* Au2Ca5Sn (No. 140): DFT (r2SCAN) D(E_F) with spin-orbit interaction 0.55 per eV per atom
* GaPdSnSr (No. 160): DFT (r2SCAN) D(E_F) with spin-orbit interaction 0.42 per eV per atom
* ISV (No. 11): r2SCAN+rVV10 D(E_F) with spin-orbit interaction 0.28 per eV per atom
* LaPt9Sr2 (No. 166): DFT (r2SCAN) D(E_F) with spin-orbit interaction 0.58 per eV per atom
* SnTe8Ti4 (No. 216): r2SCAN+rVV10 D(E_F) with spin-orbit interaction 0.44 per eV per atom
* Bi2PtY5 (No. 62): r2SCAN+rVV10 D(E_F) with spin-orbit interaction 0.51 per eV per atom
* NaSr3PtO6 (R-3c): DFT (r2SCAN) D(E_F) with spin-orbit interaction 0.34 per eV per atom
* MnO6OsPb (No. 163): r2SCAN+U D(E_F) with spin-orbit interaction 0.22 per eV per atom
* Au3BaSb (No. 63): r2SCAN+rVV10 D(E_F) with spin-orbit interaction 0.30 per eV per atom
* Ni5Pt2 (No. 12): DFT (r2SCAN) D(E_F) with spin-orbit interaction 1.09 per eV per atom, spin-orbit-corrected cohesive energy E_coh 4.81 eV atom⁻¹
* Co3Ir3Ni2 (No. 12): DFT (r2SCAN) D(E_F) with spin-orbit interaction 1.16 per eV per atom, spin-orbit-corrected cohesive energy E_coh 5.21 eV atom⁻¹
* B2Ir3Mg (No. 191): DFT (r2SCAN) D(E_F) with spin-orbit interaction 0.15 per eV per atom, spin-orbit-corrected cohesive energy E_coh 5.95 eV atom⁻¹
* Ga4Ir2RhSr (No. 166): DFT (r2SCAN) D(E_F) with spin-orbit interaction 0.42 per eV per atom
* Hf2MoGa (P4/mmm): DFT (r2SCAN) D(E_F) with spin-orbit interaction 0.53 per eV per atom
* InPt6Zn5 (No. 71): DFT (r2SCAN) D(E_F) with spin-orbit interaction 0.19 per eV per atom
* Ga3Ir2RhZr3 (No. 189): DFT (r2SCAN) D(E_F) with spin-orbit interaction 0.49 per eV per atom
* Lu2NiSn6 (Cmmm): DFT (r2SCAN) D(E_F) with spin-orbit interaction 0.32 per eV per atom
* LaPdPt2 (No. 166): DFT (r2SCAN) D(E_F) with spin-orbit interaction 0.66 per eV per atom
* MgRh3Sn2 (No. 65): DFT (r2SCAN) D(E_F) with spin-orbit interaction 0.30 per eV per atom
* TaW (No. 129): DFT (r2SCAN) D(E_F) with spin-orbit interaction 0.66 per eV per atom, spin-orbit-corrected cohesive energy E_coh 7.64 eV atom⁻¹
* Co7Ge6Hf4 (No. 229): DFT (r2SCAN) D(E_F) with spin-orbit interaction 0.38 per eV per atom
* InSn3 (No. 187): DFT (r2SCAN) D(E_F) with spin-orbit interaction 0.54 per eV per atom
* Cu2SnTe3 (Cc): r2SCAN+rVV10 D(E_F) with spin-orbit interaction 0.07 per eV per atom
* La2PdAu3Ga4 (P-4m2): DFT (r2SCAN) D(E_F) with spin-orbit interaction 0.48 per eV per atom